DFT results

Compound	Symmetry	Case	Functional	Remark	Result
hydroxylated anatase TiO2(001), with 4.7 terminal OH per nm², after replacing 0.8 OH per nm² by Br	-	reaction OH(surface) + HBr(g) → Br(surface) + H2O(g), 1.28 nm² cell	HSE06//r2SCAN+rVV10	not checked against measurements; a rebuilt layer, which a real surface needn't reach	mean reaction energy (from zero up to this coverage) -0.08 eV
2H-WS2	P63/mmc	interstitial Ti, with the pure elements as reservoirs	r2SCAN+rVV10 with HSE06 band edges	a lower state may be missing; not checked against measurements	formation energy with Fermi level in mid gap 1.38 eV; most stable charge with Fermi level in mid gap 2 e
aqueous oxidation of the Si-B bond of SiH2(OH)-BH3⁻ (a cluster model of boron-doped silicon) by HO2⁻	-	extra explicit H2O: 3, etchant: 1 mol/L, mechanism: one-step oxidation	DLPNO-CCSD(T)/CBS//B3LYP-D4 plus ωB97M-V/SMD solvation	this method missed its lab check; the change with temperature is unreliable; continuum solvation is poor at so high a charge	log10 of the Eyring rate per bond in s⁻¹ (80 °C, 1 mol/L of etchant) 0.2
F⁻ formation from gaseous WF₂Cl₂ by electron-induced ion-pair dissociation, leaving WFCl₂⁺	-	-	r2SCAN-D4//ωB97X-D3(BJ)	not checked against measurements; a ground state's spin is unsure	thermochemical threshold energy at 0 K 10.00 eV
HfO₂/SiO₂/strained-Si₀.₇₅Ge₀.₂₅(001) stack (Si in-plane lattice parameter)	-	Ge atom (bonded to 2 Si at 2.36 to 2.38 Å, 1 Ge at 2.44 Å and 1 Sb at 2.63 Å; bonded to the added Sb; 1.8 Å into the Si0.75Ge0.25 from the Si0.75Ge0.25/SiO2 interface at the channel's lower face) at a Si dangling bond (backed by two Ge and one O) with Sb in place of the Si (charge 0; at the Si0.75Ge0.25/SiO2 interface at the channel's lower face) in a stack	PBEsol ΔSCF on HSE06 geometries	atoms' shifts narrowly missed their lab check; one small model of the interface; the alloy is an ordered stand-in	core-level Ge 2p binding-energy shift (relative to the mean line inside the Si0.75Ge0.25 without the defect) -0.01 eV; initial-state part of the Ge 2p shift (relative to the mean line inside the Si0.75Ge0.25 without the defect) -0.04 eV; final-state (screening) part of the Ge 2p shift (relative to the mean line inside the Si0.75Ge0.25 without the defect) 0.03 eV
aqueous conversion of [Pb(C3H2O4)(H2O)3] (distorted seesaw, singlet, ligand bound by 1 carboxyl O) to [Pb(C3H2O4)(H2O)2] (seesaw, singlet, ligand bound by 2 carboxyl O)	-	balanced by liquid water; ligand, in any protonation state: malonate	r2SCAN-D4/SMD//B3LYP-D4 with no outer waters	not checked against measurements	standard Gibbs energy change at 25 °C -4.5 kJ/mol
Rh self-diffusion along the Σ3 (112)[1-10] symmetric tilt grain boundary in fcc Rh	-	-	PBEsol	the same calculation in r2SCAN missed its lab check	activation energy including any defect formation (along [1-10]) 2.69 eV; activation energy including any defect formation (along [11-1]) 2.48 eV; activation energy in the easiest direction minus the bulk's -1.60 eV
isolated neutral Kr–Sb atom pair	-	pair energy minus the sum of the isolated-atom energies, lowest state found	scalar-relativistic MP2	not checked against measurements	interaction energy (0.4 Å apart) 5186.0 eV; interaction energy (0.45 Å apart) 3663.1 eV; interaction energy (0.5 Å apart) 2674.0 eV; interaction energy (0.6 Å apart) 1538.9 eV; interaction energy (0.7 Å apart) 933.8 eV; interaction energy (0.8 Å apart) 569.8 eV
SiO₂ on Si₀.₇₅Ge₀.₂₅(001) biaxially strained to the Si lattice constant	-	Si atom (bonded to 3 Si at 2.36 to 2.44 Å and 1 Ge at 2.66 Å; 2.2 Å from the defect's centre; 2.3 Å into the Si0.75Ge0.25 from the interface) at a Ge vacancy (charge 0; 0.5 Å into the Si0.75Ge0.25 from the interface) in a stack	PBEsol ΔSCF on HSE06 geometries	atoms' shifts narrowly missed their lab check; one small model of the interface; the alloy is an ordered stand-in; atoms move off their sites; the frozen core made Si's shifts 12% too large in test molecules	core-level Si 2p binding-energy shift (relative to the mean line inside the Si0.75Ge0.25 without the defect) 0.08 eV; initial-state part of the Si 2p shift (relative to the mean line inside the Si0.75Ge0.25 without the defect) 0.25 eV; final-state (screening) part of the Si 2p shift (relative to the mean line inside the Si0.75Ge0.25 without the defect) -0.17 eV
gaseous Ni(OMe)⁺	-	triplet, cation of: methoxonickel	ωB97X-D3(BJ)	-	zero-point energy 1.096 eV; lowest harmonic wavenumber 89 cm-1; highest harmonic wavenumber 3152 cm-1
the aqueous cleavage of the Si-N bond of SiH(NH2)2-NHSiH3 (a cluster model of hydrogen-rich nitride or polysilazane) by water (helped by H3PO4)	-	3 further explicit waters, etchant at 1 mol/L, an alternative to the lowest path found, associative path	PBE0-D3(BJ)/SMD//B3LYP-D4	this method missed its lab check; rough, as a constrained structure stands in for a saddle; ωB97M-V's Si-N barriers are far below those from measured etch rates	Gibbs energy barrier at 25 °C (largest rise from the reactants or any minimum reached first) 42.4 kJ/mol
underdense amorphous InGaZnO₄ of density 5.24 g/cm³	-	In atom (bonded to 4 O; to 5 O without the defect; 3.76 Å from the defect) at an O vacancy (charge +2; the missing O was bonded to 1 In, 1 Ga and 1 Zn; nearest metals In at 2.2 Å, Zn at 2.2 Å, Ga at 2.8 Å, Zn at 3.1 Å and In at 3.5 Å)	r²SCAN	such values missed their lab check, which had only other elements; a learned potential made the glass; includes a lasting rearrangement of the glass; the sign means little, as η is near 1	quadrupole coupling C_Q of ¹¹⁵In 157 MHz; field-gradient asymmetry η 0.92
isolated neutral N–Tc atom pair	-	pair energy minus the sum of the isolated-atom energies, lowest state found	scalar-relativistic r2SCAN	not checked against measurements	interaction energy (0.15 Å apart) 9895.0 eV; interaction energy (0.2 Å apart) 5828.2 eV; interaction energy (0.25 Å apart) 3681.1 eV; interaction energy (0.3 Å apart) 2410.4 eV; interaction energy (0.35 Å apart) 1635.2 eV; interaction energy (0.4 Å apart) 1148.7 eV
amorphous SiO₂ with 4.1 OH/nm²	-	(2,4-dimethylpentadienyl)(ethylcyclopentadienyl)ruthenium adsorbed on a full inhibitor layer of bis(dimethylamino)dimethylsilane (bound by SiMe2(NMe2)2 + H* → SiC4H12N* + C2H7N; 2.1 per nm²), 1.45 nm² supercell	r2SCAN+rVV10	not checked against measurements; one patch of a glass that a learned potential made; the slab has a lower form	molecular adsorption energy (negative if bound) -0.81 eV
atomic Si adlayer on Cu(111)	-	surface cell area 0.9 nm²	r2SCAN+rVV10//rev-vdW-DF2	-	mean formation energy per adsorbate (1.1 per nm², against SiH4(g) and H2(g)) 0.35 eV; mean formation energy per adsorbate (13.3 per nm², against SiH4(g) and H2(g)) -0.39 eV; mean formation energy per adsorbate (14.4 per nm², against SiH4(g) and H2(g)) -0.39 eV
a-HfO₂ with an areal fluorine density of 6.7×10¹⁴ cm⁻²	-	reaction HfBr* + F* + HBr(g) → HfBr2* + HF(g) at a top Hf atom (originally bonded to 5 F and 1 O), 1.19 nm² surface cell	ωB97M-V//r2SCAN+rVV10	not checked against measurements; a state may be metastable; one patch of a glass that a learned potential made; the surface is metastable, as it has a lower form	reaction energy of the ligand's uptake 0.22 eV
amorphous indium-gallium oxide (1:1 In:Ga)	-	O atom (bonded to 2 In and 1 Ga at 1.82 to 2.15 Å) (the lower in coupling of 2 such), defect-free, melt-quenched sample 1	HSE06 on r2SCAN geometries	such values missed their lab check; a learned potential made the glass	quadrupole coupling C_Q of ¹⁷O 5.24 MHz
clean W(110)	-	2,2,6,6-tetramethyl-3,5-heptanedione (enol) adsorbed, 1.48 nm² supercell	optB88-vdW//r2SCAN+rVV10	not checked against measurements	molecular adsorption energy (negative if bound) -2.64 eV
bare Al(110) following chlorine adsorption, 13.3 × 10¹⁴ cm⁻² Cl added	-	removal of one surface atom as AlCl(g), 0.90 nm² surface cell	rev-vdW-DF2//r2SCAN+rVV10	not checked against measurements; a rebuilt layer, which a real surface needn't reach; an upper bound	removal energy (at the easiest site found, with any ligands taken from the surface) 2.23 eV
[Fe(C₃H₃NS)(H₂O)₅]³⁺ complex in water	-	octahedral, sextet, ligand bound by 1 ring N; ligand, in any protonation state: thiazole	B3LYP-D4/C-PCM with no outer waters	-	bond length from Fe to the ligand's ring N 2.071 Å; shortest bond length from Fe to water 2.041 Å; longest bond length from Fe to water 2.069 Å
homogeneous gas reaction in which RhCl(CO)₂ and AlH₃ swap ligands to yield RhH(CO)₂ and AlH₂Cl	-	-	PW6B95-D3(BJ)//ωB97X-D3(BJ)	not checked against measurements	transition-state enthalpy at 298 K (relative to the separated reactants, singlet path, step 2 of 2) -207.3 kJ/mol
InAs (space group F-43m) doped with Te to 1.1×10²¹ cm⁻³ (6.25% substitution of As)	-	neutral dopants in a periodic supercell, lattice constants fixed at the undoped r2SCAN+rVV10 values, without SOC	HSE06 on r2SCAN geometries	not checked against measurements	number of free electrons per dopant 1; calculated band gap of the undoped host 0.377 eV
S-for-Al substitution at the coincidence-site-lattice interface of RhAl(110) with O-terminated α-quartz SiO₂(0001)	-	substituting for Al 0.2 Å from the interface plane, towards the SiO2, one solute atom per 1.25 nm², matched at 10:6 surface cells, rotated by 0°, SiO2 strained by 0.9% and -1.1%	r²SCAN	not checked against measurements; an idealized interface, with no sites tried inside the SiO2; the partner has distorted; a lower structure may exist; the solute relaxes over 1 Å off that site	segregation energy from a substitutional site in bulk RhAl (negative if bound) -2.30 eV
reaction Al(CH3CH(CH2)CH3)2* + ScCp2Cl* → Al(CH3CH(CH2)CH3)2Cl* + ScCp2* on Al/Sc-terminated Al3Sc(111)	-	-	optB88-vdW//rev-vdW-DF2	the same calculation in rev-vdW-DF2 missed its lab check	activation barrier from the separately adsorbed reactants 0.50 eV